formula, space group, system, theory, remark, result
beta-silicon nitride, -, "substitutional Os on the Si site, charge -1, spin 1/2, about Cs symmetry, nucleus: Si with 4 N at 1.68 to 1.76 Å, 2.97 Å from the atom with the most spin, mean of 2 alike", DD-PBE0 on HSE06 geometries, -, local spin population from Voronoi analysis 0.009 electrons
amorphous In-Ga-O with In:Ga = 1:5, -, "Ga atom (bonded to 4 O; 3.19 Å from the defect) at an O vacancy (charge +2; the missing O was bonded to 4 Ga; nearest metals Ga at 2.1 Å, Ga at 2.3 Å, Ga at 2.4 Å, Ga at 2.7 Å and Ga at 3.1 Å)", DFT (r2SCAN), "not checked against measurements; a learned potential made the glass; includes a lasting rearrangement of the glass; without the cell's charged background, about 0.2 eV higher per unit of positive charge; with the core hole its sign may differ", initial-state Ga 1s binding energy relative to the average for gallium in the defect-free film 0.52 eV; defect-induced initial-state shift in the Ga 1s binding energy of the same atom 0.10 eV
reaction Me-amd* → CH3NC(CH3)NCH2* + H* on Ni/Si-terminated NiSi(010) (axes b < a < c), -, "Me-amd: N,N'-dimethylacetamidinate", optB88-vdW//rev-vdW-DF2, not checked against measurements, "reaction energy relative to isolated adsorbed species, without coadsorbate interactions -0.34 eV"
F-terminated m-HfO2(-111) (18.3 F nm⁻²), -, "surface F atom (bonded to 3 Hf; 3.5 Å below the adsorbate-free surface's top heavy atom; one of 2 alike) beside intact adsorbed AlEt3, adsorbate coverage of 0.76 per nm²", PBEsol ΔSCF on r²SCAN+rVV10 geometries, "its lab check passed, but had no case like this; the surface is metastable, as it has a lower form; partly dissociated, with a bond stretched by over 18%; a bond of the surface opens", "F 1s core ionization energy (relative to the vacuum level of the surface with no adsorbate, calibrated using one experimental peak) 692.68 eV"
bare Mo(110), -, "band of the rock of CH3 bonded to Mo and Si (the 3rd highest in wavenumber of 3 such; one mode per cell) at the reacting site after the step SiHMe3 → SiMe3* + H*, 1.1 nm² cell", r²SCAN+rVV10, such values missed their lab check in r2SCAN+rVV10; the product may have lower forms, harmonic vibrational frequency 707 1/cm; ν̃_harm with H replaced by ²H 529 1/cm
Mg diffusing along the Rh(111)/TiN(111) CSL interface (Ti termination), -, "16:13 surface unit cells, twist angle 13.9°, in-plane strain in TiN of -0.4% and -0.4%", DFT-PBEsol, "the same calculation in r2SCAN missed its lab check; an idealized interface; metastable, as the host can rebuild around the defect", energy of the Mg_Rh–V_Rh pair relative to the most stable Mg state there 1.45 eV
SiO2 on 4H-SiC(11-20), -, "Si vacancy (charge -2; spin moment 2 μB; 3.8 Å into the 4H-SiC from the interface; nearest its centre are C at 2.0 Å, C at 2.1 Å and C at 2.1 Å) in a stack", PBEsol on HSE06 geometries, atoms' shifts narrowly missed their lab check; one small model of the interface, "change in Si 2p binding energy on introducing the defect (initial-state model, single-atom value, highest among 3 kinds of site 3.0 Å from the defect centre) -0.91 eV; initial-state Si 2p binding-energy shift caused by the defect (one atom 3.1 Å from the defect's centre, the 4th highest in value of 4 sorts there) -1.38 eV; initial-state Si 2p CLS due to the defect, average of 2 atoms at r = 3.1 Å from the defect center, the 3rd highest of 4 sets at that distance -1.05 eV; defect-caused initial-state shift of the Si 2p binding energy averaged over the 3 atoms 3.1 Å from the defect's center that form the 2nd highest-valued of 4 sorts there -0.92 eV; initial-state Si 2p binding-energy shift caused by the defect (mean over 2 atoms 3.1 Å from the defect's centre, the highest in value of 4 sorts there) -0.85 eV; defect-induced C 1s core-level binding-energy shift without final-state effects, for an individual atom 3.2 Å from the defect centre -0.86 eV"
reaction Hf(N(CH3)2)4(NH)* → Hf(N(CH3)2)3(NH)* + N(CH3)2* on Hf/N-terminated HfN(100), -, -, harmonic transition-state theory on r²SCAN+rVV10//rev-vdW-DF2, the same calculation in rev-vdW-DF2 missed its lab check on barriers, "log10 of the forward rate constant in s⁻¹ at 200 °C 6.1; log10 of the forward rate constant in s⁻¹ at 300 °C 7.4; log10 of the forward rate constant in s⁻¹ at 400 °C 8.3; log10(k_rev/s⁻¹) at 300 °C, per site at unit coverages 2.2"
amorphous In-Ga-Zn-O (In:Ga:Zn = 1:3:6), -, "O atom (neighbours Zn at 1.94 Å (which has 3 O), Ga at 1.94 Å (4 O), Ga at 1.97 Å (4 O), Zn at 2.37 Å (4 O); 2.0 Å from the defect) at an O vacancy (charge +2; the missing O was bonded to 2 Ga and 1 Zn; nearest metals Ga at 1.6 Å, Ga at 2.0 Å, Zn at 2.4 Å, Ga at 3.3 Å and Zn at 3.3 Å)", r²SCAN with half a core hole, such values missed their lab check; a learned potential made the glass; includes a lasting rearrangement of the glass, O K-edge XAS onset shift vs. the same atom in the defect-free structure 0.00 eV; change in oxygen K-edge X-ray absorption centroid energy from that of the same atom without the defect -0.76 eV
NiAl3, Pnma, "cementite-type structure, axes c < a < b, in shear on (010) along [100], other stresses relaxed", DFT (r2SCAN), -, length of the most stretched Ni–Al bond at 17.5% shear strain 2.689 angstrom; length of the most stretched Ni–Al bond at 21% shear strain 2.799 angstrom; length of the most stretched Ni–Al bond at 22.8% shear strain 2.865 angstrom; length of the most stretched Ni–Al bond at 24.5% shear strain 2.960 angstrom
"aqueous oxidation of the Ge-Si bond of GeH2-Si on an edge of a ten-atom cage cut from silicon and capped with H, as on a (100) face, with Si elsewhere (a cluster model of SiGe) by H2O2", -, "extra explicit H2O: 3, etchant: 1 mol/L, reaction type: multistep oxidation", r²SCAN-D4/SMD//B3LYP-D4, "this method missed its lab check; in ωB97M-V/SMD it lies below a neighboring minimum, so is no barrier from that side", ΔG(separated reactants → TS1) for Si-O formation with 2 H transfers at 25 °C 79.5 kJ mol⁻¹
hexagonal lanthanum oxide, "P-3m1, #164", "complex of an O interstitial and substitutional Y on the La site, charge -1, spin 1/2, about Cs symmetry, nucleus: O with 4 La at 2.28 to 2.44 Å and 1 O at 2.51 Å, 2.51 Å from the atom with the most spin", hybrid DFT (HSE06), this charge is never the stable one, smallest-magnitude principal value of the ¹⁷O hyperfine tensor -1.82 MHz; principal component of A(¹⁷O) with the second-largest magnitude -1.92 MHz; largest-magnitude principal value of the ¹⁷O hyperfine tensor -14.7 MHz; core spin-polarisation contribution to A_iso(¹⁷O) 3.51 MHz
aqueous-phase Si-N cleavage by HF + HCl in Si(NH2)(OH)2-NH2 (SiN cluster model), -, "3 extra explicit H2O, [preassociated etchant] = 1 M, associative mechanism", ωB97M-V/SMD//B3LYP-D4, this method missed its lab check, "Gibbs free energy change for forming the third intermediate (adduct) from the isolated reactants at 25 °C -117.7 kJ mol⁻¹; G_rel of the 4th TS (Si–N bond-breaking step, 25 °C, separated reactants as reference) -76.8 kJ mol⁻¹; free energy of the product complex with respect to the isolated reactants at 25 °C -156.4 kJ mol⁻¹"
interstitial O in non-crystalline In-Zn oxide of metal ratio In:Zn = 5:1, -, averaged over sites, HSE06 (relaxed in HSE06), a learned potential made the glass; not checked against measurements; it may sooner change its charge at most sites; a lower hop is often missed, "lowest single-hop barrier (charge -2, the spare oxide ion moves on) 0.86 eV; lowest single-hop barrier (charge 0, the O-O bond passes to another pair of O) 1.52 eV"
amorphous In-Ga-O with In:Ga = 1:1, -, "In atom (bonded to 5 O; 2.67 Å from the defect) at an O vacancy holding one H (charge -1; as H on metal; the missing O was bonded to 2 In and 2 Ga; nearest metals Ga at 2.3 Å, In at 2.3 Å, Ga at 2.5 Å, In at 2.7 Å and Ga at 2.8 Å)", LAK on r²SCAN geometries, "such values missed their lab check, which had only other elements; a learned potential made the glass; it may ionize in a larger cell; metals trap two of the electrons, and in HSE06 such forms are almost never as stable as charge +1", C_Q (e²qQ/h) of ¹¹⁵In 318 MHz
reaction Co(iPr-amd)2* → Co(CH3CH(CH3)NC(CH3)NC(CH3)CH3)(iPr-amd)* + H* on Co/Si-terminated CoSi(100) precovered with 10.2 H per nm², -, "1.56 nm² cell, iPr-amd: N,N'-diisopropylacetamidinate", RPBE//rev-vdW-DF2, "the barrier may be far too high, as the path may not begin at the reactant's lowest pose; may be bound too weakly, as this method favours another spin", "transition-state energy relative to the gas-phase reactant 3.00 eV; coverage-induced shift of the transition-state energy from its clean-surface value, both relative to the gas phase 2.42 eV"